Sn3VS7Te (R3m) was studied in GGA-PBE, where its density of states within about 0.4 eV of the Fermi level equals 0.469 states/eV per atom, its spin polarisation near the Fermi level equals 41.94 % and its largest spin moment on one atom equals 0.992 μB.
Nb3VTa2C6 (C2/m) (+2.25% biaxial strain in the (100) plane) was studied in rSCAN, where its density of states within about 0.4 eV of the Fermi level equals 0.403 states/eV per atom.
Zn5Ni5CaSr (Cmm2) (+3% uniaxial strain along [100], other dimensions held) was studied in TPSS, where its density of states within about 0.4 eV of the Fermi level equals 0.559 states/eV per atom, its energy relative to the unstrained cell equals 1.413 meV/atom and its uniaxial stress, positive in tension equals 4.079 GPa.
Within WC, W3MoSi8 (P2/m) is found to have a density of states within about 0.4 eV of the Fermi level of 0.132 states/eV per atom.
Within GGA-PBEsol, Mg2Y Laves phase is found to have a density of states within about 0.4 eV of the Fermi level of 1.112 states/eV per atom.
Within AM05, Al7CoTi4 (Imm2) (-1.5% biaxial strain in the (001) plane) is found to have a density of states within about 0.4 eV of the Fermi level of 0.582 states/eV per atom, an energy relative to the unstrained cell of 5.151 meV/atom and a mean in-plane stress, positive in tension of -3.889 GPa.
Within LDA+U, VTiW2O8 (Immm) (+2.4% biaxial strain in the (001) plane) (remark: not the ground state) is found to have a density of states within about 0.4 eV of the Fermi level of 0.271 states/eV per atom, a spin polarisation near the Fermi level of 5.25 % and a largest spin moment on one atom of 2.000 μB.
Co3IrSi8 (R-3m) (at 4 GPa) was studied in r²SCAN, where its density of states within about 0.4 eV of the Fermi level equals 0.308 states/eV per atom.
Al2LaB (P6222) was studied in r2SCAN+rVV10, where its density of states within about 0.4 eV of the Fermi level equals 0.441 states/eV per atom.
Fe4AsP (P4mm) (+2.4% biaxial strain in the (001) plane) was studied in GGA-PBEsol, where its density of states within about 0.4 eV of the Fermi level equals 1.000 states/eV per atom, its largest spin moment on one atom equals 2.146 μB and its mean in-plane stress, positive in tension equals 5.833 GPa.
Within GGA-PBEsol, VTiO4 (Pc) (-1.5% biaxial strain in the (010) plane) is found to have a density of states within about 0.4 eV of the Fermi level of 0.403 states/eV per atom, a largest spin moment on one atom of 0.900 μB, an energy relative to the unstrained cell of 3.848 meV/atom and a mean in-plane stress, positive in tension of -3.755 GPa.
MoNbN2 (Pmma) was studied in GGA-PBEsol, where its density of states within about 0.4 eV of the Fermi level equals 0.438 states/eV per atom.